First-principles data

| Formula | Space group | Functional | Result |
|---|---|---|---|
| monoclinic At1 Cl2 Y1 | C2/m, monoclinic | r2SCAN+rVV10 | mean Bader atomic volume of yttrium 14.8 Å^3; mean Bader atomic volume of astatine 56.1 Å^3; mean Bader atomic volume of chlorine 34.1 Å^3 |
| orthorhombic Cu1 Gd1 Ra1 Te3 | Cmcm, orthorhombic | r2SCAN+rVV10 | d_NN(Cu–Te) 2.65 Å; d_NN(Gd–Te) 3.03 Å; d_NN(Ra–Te) 3.54 Å |
| tetragonal Ni1 Pt1 Si2 | P4mm, tetragonal | DFT-r2SCAN | elastic constant C11 214 GPa; elastic constant C12 159 GPa; elastic constant C13 140 GPa; elastic constant C33 414 GPa; elastic constant C44 106 GPa; elastic constant C66 111 GPa |
| Ag2In2GeSe6 | Cc | r2SCAN with spin–orbit coupling | magnitude of the valence-band spin splitting 0.00 meV; linear-in-k valence-band spin-splitting parameter 0.08 eV Å; conduction-electron spin splitting 0.00 meV; spin-splitting parameter α of the conduction band 0.06 eV Å |
| tetragonal Al5 Hf1 Sc4 | P4/mmm, tetragonal | DFT-r2SCAN | average partial charge on scandium by Bader partitioning 1.24 e; average partial charge on hafnium by Bader partitioning 0.65 e; average partial charge on aluminum by Bader partitioning -1.12 e |
| tetragonal Co1 Fe1 Zr2 | P4/mmm, tetragonal | DFT-r2SCAN | electric field gradient V_zz at Zr 0.03 ×10²¹ V/m²; electric field gradient V_zz at Fe 0.53 ×10²¹ V/m²; η_Q(Fe) 0.00; electric field gradient V_zz at Co -0.55 ×10²¹ V/m²; η_Q(Co) 0.00; magnitude of the Co quadrupole coupling constant 5.59 MHz |
| monoclinic Cr1 Sn1 Te3 | P21/m, monoclinic | r2SCAN+rVV10 | d(log moment)/d(log volume) 0.33; K 31.1 GPa |
| monoclinic Cs2 Na2 P2 S6 | C2/m, monoclinic | r2SCAN+rVV10 shifted to the HSE06 gap | photon energy at which the direct absorption coefficient reaches 1 μm⁻¹ 4.09 eV; calculated offset of the absorption onset above the band gap 0.65 eV; photon energy at which the direct absorption coefficient reaches 10 μm⁻¹ 4.51 eV; 589 nm absorption coefficient due to k-conserving transitions 0.00 per μm; ideal solar cell efficiency for a 0.5 μm thick absorber with direct absorption only 0.1 % |